First-principles data

| formula | symmetry | case | lab value | method | magnetization M [μB/atom] |
|---|---|---|---|---|---|
| NiCoFe4Mn2 | P4mm | - | - | r2SCAN | 2.56 |
| L11 CoPt | R-3m | (11-20) surface, 5.3 Å film | - | PBEsol | 1.15 |
| PtNi3 | C2/c | (001) surface, 7.3 Å film | - | LDA | 0.62 |
| L10 NiFe | P4/mmm | (110) surface, 8.7 Å film | - | RPBE | 1.68 |
| Ni2Pt2Co3Mn | C2/m | - | - | revPBE | 1.29 |
| L12 Ni3Mn (111) | - | 8.2 Å thick film | - | RPBE | 1.35 |
| hcp Co | P63/mmc | - | saturation moment per atom = 1.72 μB (from saturation magnetisation) | LDA (VWN) | 1.59 |
| VHfSe4 | C2/m | - | - | rSCAN | 0.19 |
| FeMnTe2 (10-10) | P-3m1 | 14.4 Å thick film | - | PBE | 1.28 |
| Pt3Co2Fe | C2/m | - | - | WC | 1.34 |
| MnNiP | Pnma | (010) surface, 6.9 Å film | - | LDA | 1.11 |
| RhMnP4 | P2/m | - | - | r2SCAN | 0.03 |
| TiRuO4 | Cmmm | - | - | WC | 0.18 |
| L12 Ni3Pd | Pm-3m | (111) surface, 6.3 Å film | - | PBE | 0.66 |
| CuNi2Co2 | R-3m | - | - | LDA | 0.85 |
| FeScCl6 | R3 | 2D form, 1-layer-thick film | - | PBEsol | 0.62 |